first transition state in the aqueous oxidation of the Si-C bond of Si(OH)2F-CH3 (a cluster model of a low-k organosilicate) by H2SO5, 3 further explicit waters, etchant at 1 mol/L, its parts already together, multistep oxidation; at this point: Si-O forms and 2 H transfers by ωB97M-V/SMD//B3LYP-D4 => WBI(Si–C_leaving) 0.81, charge of the central Si in Knizia's intrinsic atomic orbital scheme 1.86 e, IAO partial charge of the leaving carbon atom -0.93 e, Wiberg bond index (WBI) for the incipient Si–O bond 0.30
the intermediate in the aqueous cleavage of the Si-C bond of SiF3-CH2Cl (a cluster model of a low-k film, as made or after a plasma) by acid hydrolysis with H3O⁺, 3 further explicit waters, etchant at 1 mol/L, associative path; at this point: adduct by ωB97M-V/SMD//B3LYP-D4 => WBI(Si–C_leaving) 0.73, charge of the central Si in Knizia's intrinsic atomic orbital scheme 1.93 e, IAO partial charge of the leaving carbon atom -0.71 e, Wiberg bond index (WBI) for the new Si-O bond 0.65
first transition state in the aqueous oxidation of the Si-C bond of SiF3-CH2SiH3 (a cluster model of SiC or SiCO) by H2SO5, 3 further explicit waters, etchant at 1 mol/L, its parts already together, multistep oxidation; at this point: Si-O forms and H transfer by ωB97M-V/SMD//B3LYP-D4 => WBI(Si–C_leaving) 0.79, charge of the central Si in Knizia's intrinsic atomic orbital scheme 1.93 e, IAO partial charge of the leaving carbon atom -1.13 e, Wiberg bond index (WBI) for the incipient Si–O bond 0.36
third transition state in the aqueous cleavage of the Si-C bond of SiF3-CH2NH2 (a cluster model of a low-k film, as made or after a plasma) by F⁻, 3 further explicit waters, etchant at 1 mol/L, associative path; at this point: Si-C breaks and 3 H transfers by ωB97M-V/SMD//B3LYP-D4 => WBI(Si–C_leaving) 0.12, charge of the central Si in Knizia's intrinsic atomic orbital scheme 2.00 e, IAO partial charge of the leaving carbon atom -0.66 e
intermediate in the aqueous cleavage of the Si-C bond of Si(OH)3-CH3 (a cluster model of a low-k organosilicate) by acid hydrolysis with H3O⁺, no further explicit waters, etchant at 1 mol/L, direct path with no adduct; at this point: with the bond whole by ωB97M-V/SMD//B3LYP-D4 => WBI(Si–C_leaving) 0.14, charge of the central Si in Knizia's intrinsic atomic orbital scheme 2.01 e, IAO partial charge of the leaving carbon atom -0.65 e
first transition state in the aqueous cleavage of the Si-C bond of Si(OH)2F-CH2SiH3 (a cluster model of SiC or SiCO) by F⁻ with NH4⁺, 3 further explicit waters, etchant at 1 mol/L, its parts already together, associative path; at this point: Si-F forms by ωB97M-V/SMD//B3LYP-D4 => WBI(Si–C_leaving) 0.76, charge of the central Si in Knizia's intrinsic atomic orbital scheme 1.86 e, IAO partial charge of the leaving carbon atom -1.13 e, Wiberg bond index (WBI) for the incipient Si–F bond 0.20
second transition state in the aqueous cleavage of the Si-C bond of Si(OH)F2-CH2SiH3 (a cluster model of SiC or SiCO) by NH2O⁻, 3 further explicit waters, etchant at 1 mol/L, associative path; at this point: Si-C breaks and H transfer by ωB97M-V/SMD//B3LYP-D4 => WBI(Si–C_leaving) 0.26, charge of the central Si in Knizia's intrinsic atomic orbital scheme 1.87 e, IAO partial charge of the leaving carbon atom -1.13 e
second transition state in the aqueous cleavage of the Si-C bond of SiF3-CH2Si(OH)3 (a cluster model of SiC or SiCO) by acid hydrolysis with H3O⁺, 3 further explicit waters, etchant at 1 mol/L, associative path; at this point: Si-C breaks and H transfer by ωB97M-V/SMD//B3LYP-D4 => WBI(Si–C_leaving) 0.44, charge of the central Si in Knizia's intrinsic atomic orbital scheme 2.00 e, IAO partial charge of the leaving carbon atom -1.14 e
first transition state in the aqueous cleavage of the Si-C bond of Si(OSiH3)(OH)2-CH3 (a cluster model of a low-k organosilicate) by HF with H3O⁺, 3 further explicit waters, etchant at 1 mol/L, its parts already together, associative path; at this point: Si-F forms and H transfer by ωB97M-V/SMD//B3LYP-D4 => WBI(Si–C_leaving) 0.82, charge of the central Si in Knizia's intrinsic atomic orbital scheme 1.83 e, IAO partial charge of the leaving carbon atom -0.93 e, Wiberg bond index (WBI) for the incipient Si–F bond 0.18